Computed values

Ag3Cu3Sn2 (Pm)
functional: DFT-PBE
density of electronic states g(E) within roughly 0.2 eV on either side of the Fermi level: 0.290 states/eV per atom

GeNbCSn (R3m)
functional: LAK
density of electronic states g(E) within roughly 0.2 eV on either side of the Fermi level: 0.392 states/eV per atom
average electron speed at the Fermi level: 7.092 10⁵ m/s

Zr2Ag (I4/mmm, #139)
functional: DFT-PBE
density of electronic states g(E) within roughly 0.2 eV on either side of the Fermi level: 0.629 states/eV per atom
average electron speed at the Fermi level: 4.060 10⁵ m/s

Ti4Rh5Ni (P4/mmm)
functional: DFT-r2SCAN
density of electronic states g(E) within roughly 0.2 eV on either side of the Fermi level: 0.849 states/eV per atom
spin polarization P close to the Fermi level: -21.24 %

TiNb4C2N3 (R-3m, #166), at 5 GPa
functional: DFT-r2SCAN
density of electronic states g(E) within roughly 0.2 eV on either side of the Fermi level: 0.375 states/eV per atom

Ta3W2C5 (R-3m, #166), -1.5% biaxial strain in the (0001) plane
functional: DFT-r2SCAN
remark: doubtful
density of electronic states g(E) within roughly 0.2 eV on either side of the Fermi level: 0.322 states/eV per atom

RuNbO4 (Cmmm, #65), +2.4% uniaxial strain along [010]
functional: TPSS
density of electronic states g(E) within roughly 0.2 eV on either side of the Fermi level: 0.723 states/eV per atom

W2AlC (P63/mmc, #194)
functional: DFT-PBEsol
density of electronic states g(E) within roughly 0.2 eV on either side of the Fermi level: 0.627 states/eV per atom

B2 W0.5Mo0.5
functional: DFT-r2SCAN
density of electronic states g(E) within roughly 0.2 eV on either side of the Fermi level: 0.485 states/eV per atom

ordered Zr0.5Ti0.5Si (P21/m, #11), +2% biaxial strain in the (100) plane
functional: WC
density of electronic states g(E) within roughly 0.2 eV on either side of the Fermi level: 0.292 states/eV per atom

ZrTi2Hf2N5 (R3m), on the lattice of ZrTi2Nb2N5
functional: DFT-PBEsol
density of electronic states g(E) within roughly 0.2 eV on either side of the Fermi level: 0.331 states/eV per atom

WC-type NbN (P-6m2), -1.2% biaxial strain in the (10-10) plane
functional: DFT (LDA)
density of electronic states g(E) within roughly 0.2 eV on either side of the Fermi level: 0.127 states/eV per atom
strain energy: 7.960 meV per atom
half-trace of the in-plane stress tensor (compression negative): -9.698 GPa

TaSiC2 (P63mc, #186)
functional: rSCAN
density of electronic states g(E) within roughly 0.2 eV on either side of the Fermi level: 0.327 states/eV per atom

NiTi3 (R-3m, #166), on the lattice of NiAl3
functional: DFT (LDA)
density of electronic states g(E) within roughly 0.2 eV on either side of the Fermi level: 1.206 states/eV per atom
average electron speed at the Fermi level: 2.547 10⁵ m/s

NiPdGeSi (Pm, #6)
functional: DFT (LDA)
density of electronic states g(E) within roughly 0.2 eV on either side of the Fermi level: 0.256 states/eV per atom

WTi3Si2Ge2 (Pm, #6), -2.4% biaxial strain in the (001) plane
functional: DFT-r2SCAN
remark: doubtful: the average over energy may be far from the value at the Fermi level itself, and can even change the other way
density of electronic states g(E) within roughly 0.2 eV on either side of the Fermi level: 0.423 states/eV per atom

Ga2CO (P3m1, #156)
functional: DFT (LDA)
density of electronic states g(E) within roughly 0.2 eV on either side of the Fermi level: 0.131 states/eV per atom

VWN2 (R-3m, #166), on the lattice of TiWN2
functional: DFT-PBE
density of electronic states g(E) within roughly 0.2 eV on either side of the Fermi level: 0.920 states/eV per atom
average electron speed at the Fermi level: 3.618 10⁵ m/s
spin polarization P close to the Fermi level: 41.67 %
largest local magnetic moment (spin contribution): 1.212 μB

MnP-type ruthenium arsenide, -1% uniaxial strain along [001]
functional: DFT (LDA)
density of electronic states g(E) within roughly 0.2 eV on either side of the Fermi level: 0.794 states/eV per atom

PbRuO3 (I4/mcm)
functional: AM05
density of electronic states g(E) within roughly 0.2 eV on either side of the Fermi level: 0.757 states/eV per atom
spin polarization P close to the Fermi level: -23.88 %
largest local magnetic moment (spin contribution): 0.672 μB

SbBN2 (Cmm2), on the lattice of AlBN2
functional: DFT (LDA)
density of electronic states g(E) within roughly 0.2 eV on either side of the Fermi level: 0.296 states/eV per atom
average electron speed at the Fermi level: 4.168 10⁵ m/s

ordered Si0.5Sn0.5 (Pm-3m, #221)
functional: DFT-PBE
density of electronic states g(E) within roughly 0.2 eV on either side of the Fermi level: 0.560 states/eV per atom
average electron speed at the Fermi level: 13.52 10⁵ m/s
structural energy difference relative to the Amm2 form: 125.3 meV per atom

zinc telluride (ZnTe) (P63/mmc, #194)
functional: DFT-PBE
density of electronic states g(E) within roughly 0.2 eV on either side of the Fermi level: 0.288 states/eV per atom
average electron speed at the Fermi level: 5.018 10⁵ m/s

WSnHfSe6 (P3m1, #156), on the lattice of VSnHfSe6
functional: LAK
density of electronic states g(E) within roughly 0.2 eV on either side of the Fermi level: 0.202 states/eV per atom

Pd (Fm-3m)
functional: WC
density of electronic states g(E) within roughly 0.2 eV on either side of the Fermi level: 2.150 states/eV per atom
average electron speed at the Fermi level: 2.950 10⁵ m/s
shear modulus (VRH average): 56.18 GPa
polycrystalline Young's modulus (Hill): 154.2 GPa
C11: 241.7 GPa
C12: 180.2 GPa
experiment: shear modulus 43.5 GPa (fcc), Young's modulus 112 GPa (in tension), C11 227 GPa (fcc, 300 K), C12 176.1 GPa (fcc)

InH2F (P4/mmm), +1.5% uniaxial strain along [001], other dimensions held
functional: DFT-PBEsol
density of electronic states g(E) within roughly 0.2 eV on either side of the Fermi level: 0.070 states/eV per atom
strain energy: 2.235 meV per atom
uniaxial stress (tension positive): 3.184 GPa

GaBAsSb (Pmm2, #25), +1.5% uniaxial strain along [100]
functional: DFT-PBE
remark: doubtful
density of electronic states g(E) within roughly 0.2 eV on either side of the Fermi level: 0.051 states/eV per atom

VReSe4 (P-6m2, #187)
functional: PBE+D3(BJ)
density of electronic states g(E) within roughly 0.2 eV on either side of the Fermi level: 0.775 states/eV per atom
spin polarization P close to the Fermi level: -3.19 %
largest local magnetic moment (spin contribution): 0.471 μB

CoNiCuAl (I-4m2)
functional: DFT-PBE
density of electronic states g(E) within roughly 0.2 eV on either side of the Fermi level: 1.197 states/eV per atom
average electron speed at the Fermi level: 1.849 10⁵ m/s
spin polarization P close to the Fermi level: -63.89 %
largest local magnetic moment (spin contribution): 0.726 μB

dinickel silicide (Ni2Si) (P-62m, #189), at 5 GPa
functional: PBE+rVV10L
density of electronic states g(E) within roughly 0.2 eV on either side of the Fermi level: 0.385 states/eV per atom

MoReS3Te (P3m1), -1.5% biaxial strain in the (0001) plane, other dimensions held
functional: DFT (LDA)
density of electronic states g(E) within roughly 0.2 eV on either side of the Fermi level: 0.297 states/eV per atom

IrPtS2Te2 (Cm, #8)
functional: DFT (LDA)
density of electronic states g(E) within roughly 0.2 eV on either side of the Fermi level: 0.279 states/eV per atom